Calculated properties

At the r2SCAN level, a Gd-for-Al substitution in ordered Ga0.125Al0.875N in Cm, No. 8 (an ordered alloy, on the 2a site with 4 N neighbours at a mean 1.90 Å) shows a Q_Bader(Gd), q = 0 of 1.87 e.